According to r2SCAN+U, orthorhombic Rb₄Mn₃F₁₁ in Cmmm, no. 65 has a crystal density of 3.99 g/cm³ and an energy relative to competing phases of 19 meV/atom. According to DFT-HSE06, tetragonal AlBAs₂ in I4̄2d, no. 122 has a theoretical bandgap energy of 1.5 eV. At the DFT-HSE06 level, tetragonal KCu₄Br₅ in I4̄, no. 82 shows a theoretical E_g^dir of 2.49 eV and a crystal density of 4.27 g/cm³. According to DFT-HSE06, orthorhombic K₂AuAlAs₂ in Ibam, no. 72 has a theoretical bandgap energy of 1.9 eV. According to r2SCAN+U, trigonal VBr₂ in P312, no. 149 has a magnetization M of 0.3 Bohr magnetons per atom. According to PBE0, orthorhombic CO₂ in Cmce, no. 64 has a theoretical bandgap energy of 9.1 eV. According to r2SCAN+D4, monoclinic SiH₂Br₂ in P2₁/m, no. 11 has a volume of 25 Å³/atom. According to r2SCAN+rVV10, orthorhombic SrMnSb₂ in Imm2, no. 44 has a magnetization M of 0.0 Bohr magnetons per atom. According to DFT-PBEsol, Co8TiS8 in Fm-3m has a magnetization M of 0.0 Bohr magnetons per atom. At the DFT-PBE level, hexagonal MgTaB₄ in P6/mmm, no. 191 shows an enthalpy of formation of -0.5 eV atom⁻¹. According to r2SCAN+rVV10, cubic Na₃SbSe₄ in P4̄3m, no. 215 has a crystal density of 3.26 g/cm³, an energy relative to competing phases of 113 meV/atom and an atomisation energy per atom of 2.89 eV atom⁻¹. According to an optimally tuned hybrid with spin-orbit coupling, rhombohedral CsTl₃F₄ in R3m, no. 160 has a theoretical bandgap energy of 4.8 eV.